With r²SCAN+rVV10, we obtain for the reaction Si-N + H2 → Si-H + H-N of one molecule with one Si-N bond in hydrogenated amorphous silicon carbon nitride (SiCN:H) with 39 at.% H (model composition Si36N22C28H54) (avg. over 3 typical bond sites) (remark: this method missed its lab check on reaction energies; the glass is a bond-switching model) a reaction energy (from the free gas and the empty glass, negative if favourable) of 1.13 eV.

With optB88-vdW//rev-vdW-DF2, we obtain for the reaction BF2* → BF* + F* on Mo(321) precovered with 23.4 B per nm² (1.11 nm² cell) (remark: not checked against measurements; the surface itself rearranges; the layer rearranges into a lower form than its reference; the layer has a lower arrangement that the search missed) a reaction energy (each species adsorbed separately) of 0.07 eV.

Calculations on *SiHN(C(CH3)(NCH3))(CH3) → *SiN(C(CH3)(NCH3))(CH3) + *H over Ru(10-15) with rev-vdW-DF2 (remark: not checked against measurements) yield a reaction energy (each species adsorbed separately) of -0.54 eV.

Calculations on the surface reaction Al(acac)I(ads) → AlI(ads) + acac(ads) on the Al/Ni termination of NiAl(110) (acac: acetylacetonate) with optB88-vdW//rev-vdW-DF2 (remark: this method puts whole depositions too far uphill) yield a reaction energy (each species adsorbed separately) of 1.07 eV.

With optB88-vdW//rev-vdW-DF2, we obtain for HCN(ads) → CH(ads) + N(ads) on CoSi2(110) with mixed Co/Si termination (remark: not checked against measurements) a reaction energy (each species adsorbed separately) of -0.28 eV.

Calculations on loss of the cyclic C(CH2)CHCHCHCH ligand from adsorbed Rh(cyclo-C(CH2)CHCHCHCH) to the Rh(211) surface, leaving Rh* with optB88-vdW//rev-vdW-DF2 (remark: this method puts whole depositions too far uphill) yield a reaction energy (each species adsorbed separately) of 0.12 eV.

With rev-vdW-DF2//r²SCAN+rVV10, we obtain for the reaction N-H* + MoCl5 → N-MoCl4* + HCl at a full inhibitor layer of 1,2-ethanedithiol (bound by ethanedithiol + NH2* → C2H5S2* + NH3; 3.4 per nm²), less one molecule per cell, on a-Si3N4 surface bearing 4.3 NH2 groups and 4.3 NH groups per nm² (in-plane cell area 1.16 nm²) (remark: not checked against measurements; its edge-sharing tetrahedra may be unusually reactive; one patch of a glass that a learned potential made; the reference layer relaxed to a lower form; the separated products may be too high; the slab has a lower form) a reaction energy (from the separated reactants to the separated products) of 0.11 eV.

Calculations on the reaction AlI* → Al* + I* on Al-terminated θ-CuAl2(001) with r²SCAN+rVV10//rev-vdW-DF2 (remark: this method puts whole depositions too far uphill) yield a reaction energy (each species adsorbed separately) of -0.36 eV.

With rev-vdW-DF2//r²SCAN+rVV10, we obtain for the reaction O-H* + HfCl4 → O-HfCl3* + HCl on a-Si2N2O surface with 1.7 NH2 nm⁻², 3.4 OH nm⁻² and 3.4 NH nm⁻² (in-plane cell area 1.18 nm²) (remark: not checked against measurements; its edge-sharing tetrahedra may be unusually reactive; one patch of a glass that a learned potential made; the adsorbed by-product has given its proton to another atom; the slab has a lower form) a reaction energy (from the separated reactants to the adsorbed products) of -0.95 eV and a desorption energy of the gaseous product of 0.66 eV.

With rev-vdW-DF2, we obtain for the reaction step RhCl(CO)2* + Al(CH3CH(CH2)CH3)2* → Rh(CO)2* + Al(CH3CH(CH2)CH3)2Cl* on RhAl(110) with both Al and Rh in the terminating layer (remark: this method puts whole depositions too far uphill; an adsorbate has partly split) a reaction energy (each species adsorbed separately) of -0.69 eV.

Calculations on the reaction OH* + Hthd → thd* + H2O (Hthd = 2,2,6,6-tetramethyl-3,5-heptanedione (enol)) on amorphous Al2O3 surface with an OH density of 7.2 nm⁻² (in-plane cell area 2.22 nm²) with r²SCAN+rVV10 (remark: not checked against measurements; one patch of a glass that a learned potential made; the slab has a lower form) yield a reaction energy (from the separated reactants to the adsorbed products) of -1.33 eV, a reaction energy (from the separated reactants to the separated products) of -0.52 eV and a desorption energy of the gaseous product of 0.81 eV.

Calculations on the reaction O-H* + HfCp2Me2 → O-Hf(C5H5)2Me* + CH4 (HfCp2Me2 = bis(cyclopentadienyl)dimethylhafnium) at a full inhibitor layer of aniline (bound by aniline + OH* → C6H6N* + H2O; 4.2 per nm²), less one molecule per cell, on amorphous HfO2 surface with an OH density of 6.7 nm⁻² (in-plane cell area 1.19 nm²) with rev-vdW-DF2//r²SCAN+rVV10 (remark: not checked against measurements; a surface atom is drawn up, over an unknown barrier; one patch of a glass that a learned potential made) yield a reaction energy (from the separated reactants to the adsorbed products) of -0.40 eV and a reaction energy (from the separated reactants to the separated products) of -0.55 eV.

Calculations on the reaction RuO4 → RuO3* + O* at a full inhibitor layer of 1,2,4-triazole (bound by triazole → C2H2N3* + ½ H2; 5.4 per nm²) on bare Cu(111) (1.48 nm² cell) with optB88-vdW//r²SCAN+rVV10 (remark: not checked against measurements; the inhibitors move aside, over an unknown barrier) yield a reaction energy (from the separated reactants to the adsorbed products) of -0.79 eV.

Calculations on the step in which adsorbed CHCHCHCHCH and adsorbed O react to give adsorbed CHCHCHCHC and adsorbed OH on Co(0001) with r²SCAN+rVV10//rev-vdW-DF2 (remark: not checked against measurements) yield a reaction energy (each species adsorbed separately) of 0.24 eV.

With rev-vdW-DF2, we obtain for the conversion of AlCl* + H* to Al* + HCl* over the iridium (111) surface (remark: this method puts whole depositions too far uphill) a reaction energy (each species adsorbed separately) of 2.15 eV.

Calculations on the reaction Ti(NH2)CpCl3* → TiCp(NH)Cl3* + H* on N/Ti-terminated TiN(100) with RPBE//rev-vdW-DF2 (remark: this method puts whole depositions too far uphill) yield a reaction energy (each species adsorbed separately) of 0.77 eV.

With ωB97M-V//r²SCAN+rVV10, we obtain for the reaction Mo(cht)(CO)3 → Mo(cht)(CO)2* + CO (Mo(cht)(CO)3 = tricarbonyl(cycloheptatriene)molybdenum) on amorphous SiO2 surface with an OH density of 4.1 nm⁻² (in-plane cell area 1.45 nm²) (remark: not checked against measurements; one patch of a glass that a learned potential made; the slab has a lower form) a reaction energy (from the separated reactants to the adsorbed products) of 0.17 eV, a reaction energy (from the separated reactants to the separated products) of 0.31 eV and a desorption energy of the gaseous product of 0.14 eV.

With r²SCAN+rVV10, we obtain for the etch step *WOCl3 + *Cl → WOCl4(g) (the W is an adatom, and takes Cl from the terrace) on W(110) with 5.3×10¹⁴ cm⁻² Cl adsorbed on the terrace (1.13 nm² slab cell) (remark: not checked against measurements) a reaction energy (to the separated products) of 5.37 eV, a reaction energy (to the adsorbed products, before desorption) of 0.72 eV and a desorption energy of the gaseous product of 4.66 eV.

With r²SCAN+rVV10, we obtain for the reaction O-H* + Ru(tmm)(CO)3 → O-Ru(CO)3(tmm·H)* (Ru(tmm)(CO)3 = tricarbonyl(trimethylenemethane)ruthenium) on wz-CoO(0001) with 5.7 bridging OH nm⁻², as a model of the native oxide on cobalt (in-plane cell area 1.40 nm²) (remark: not checked against measurements) a reaction energy (from the separated reactants to the adsorbed products) of -0.55 eV.

With rev-vdW-DF2, we obtain for Si3H8* decomposition to SiH3SiH2SiH2* + H* on the Si termination of C49-TiSi2(021) in the a < c < b cell setting (remark: not checked against measurements; an adsorbate has partly split) a reaction energy (each species adsorbed separately) of -0.75 eV.

Calculations on the reaction MoBr4* → MoBr3* + Br* on Si-terminated tetragonal MoSi2(112) with optB88-vdW//rev-vdW-DF2 (remark: this method puts whole depositions too far uphill) yield a reaction energy (each species adsorbed separately) of -1.90 eV.

Calculations on the reaction aniline → NHPh* + H* (by N-H scission, opening one of the surface's Si-Ge bonds) on Si0.5Ge0.5(100), with OH on each dimer's Si and H on its Ge, on alternate sides of the row (in-plane cell area 1.22 nm²) with HSE06-D3(BJ)//r²SCAN+rVV10 (remark: not checked against measurements; one random arrangement of the alloy) yield a reaction energy (from the separated reactants to the adsorbed products, with the surface annealed) of -0.87 eV.

Calculations on SiBrI2* → SiI2* + Br* on Si-terminated TiSi(210) (b < c < a) with RPBE//rev-vdW-DF2 (remark: not checked against measurements; a bond is so stretched that an adsorbate may be little more than its pieces) yield a reaction energy (each species adsorbed separately) of -0.09 eV.

Calculations on the step in which adsorbed HCOOH and adsorbed Cl react to give adsorbed HCOO and adsorbed HCl on Ni(111) with rev-vdW-DF2 (remark: not checked against measurements) yield a reaction energy (each species adsorbed separately) of 0.98 eV.

With HSE06-D3(BJ)//r²SCAN+rVV10 with a CCSD(T) cluster correction, we obtain for the reaction F* + H* → HF(g) (recombinative desorption) at two bonded surface atoms (Si-F and Si-H) on H-terminated Si(110) except at the reaction site (in-plane supercell area 1.25 nm²) (remark: not checked against measurements) a reaction energy (to the separated products) of 3.19 eV, a reaction energy (to the adsorbed products, before desorption) of 3.03 eV and a desorption energy of the gaseous product of 0.16 eV.

Calculations on the reaction Al(CH3CH(CH2)CH3)(Cp)* → Al(CH3CH(CH2)CH3)* + (Cp)* on Al-terminated Al3Ta(110) with rev-vdW-DF2 (remark: this method puts whole depositions too far uphill) yield a reaction energy (each species adsorbed separately) of 0.08 eV.

Calculations on the reaction cyclo[CCHCHCHCH]* → CHCHCHCHC* on Si-terminated PtSi(011) (axes b < a < c) with rev-vdW-DF2 (remark: not checked against measurements; the surface itself rearranges) yield a reaction energy (each species adsorbed separately) of 0.69 eV.

Calculations on the reaction O-[C5H13O2Si]* + Hf(NMe2)4 → O-Hf(NMe2)3* + [C5H13O2Si]NMe2 (Hf(NMe2)4 = tetrakis(dimethylamido)hafnium) at a full inhibitor layer of trimethoxy(propyl)silane (bound by Si(nPr)(OMe)3 + H* → SiC5H13O2* + CH4O; 2.0 per nm²) on amorphous WO3 with 4.1 OH/nm² (model of the native oxide on W) (in-plane cell area 1.46 nm²) with r²SCAN+rVV10 (remark: not checked against measurements; one patch of a glass that a learned potential made) yield a reaction energy (from the separated reactants to the separated products) of -0.30 eV.

With r²SCAN on r²SCAN+rVV10 geometries, we obtain for the reaction Si-O + HBr → Si-Br + H-O of one molecule with one Si-O bond in organosilicate glass (SiCOH) with one methyl group to each Si (modelled as Si22C22O33H66) (at one 1.64 Å bond picked for a low transition state, with the attacked Si bonded to O at 1.62, O at 1.64, O at 1.65 and C at 1.84 Å, and the leaving O to 2 Si at an angle of 127° to the bond) (remark: the same calculation in r2SCAN+rVV10 missed its lab check on reaction energies; the glass is a bond-switching model) a reaction energy (from the free gas and the empty glass, negative if favourable) of 0.42 eV.

Calculations on the reaction MoO2(NH2)Cl2* → MoO2(NH)Cl2* + H* on Mo/N-terminated β-Mo2N(001) with RPBE//rev-vdW-DF2 (remark: this method puts whole depositions too far uphill) yield a reaction energy (each species adsorbed separately) of 0.56 eV.

Calculations on the reaction Ru(tmm)(CO)3 → Ru(tmm)(CO)2* + CO (Ru(tmm)(CO)3 = tricarbonyl(trimethylenemethane)ruthenium) at a full inhibitor layer of butanethiol (bound by BuSH + OH* → C4H9S* + H2O; 3.0 per nm²), less one molecule per cell, on hydroxylated monoclinic ZrO2 (-111) surface with a bridging OH density of 4.5 nm⁻² (in-plane cell area 1.33 nm²) with r²SCAN+rVV10 (remark: not checked against measurements; other bonds change too) yield a reaction energy (from the separated reactants to the adsorbed products) of 0.18 eV and a reaction energy (from the separated reactants to the separated products) of 0.60 eV.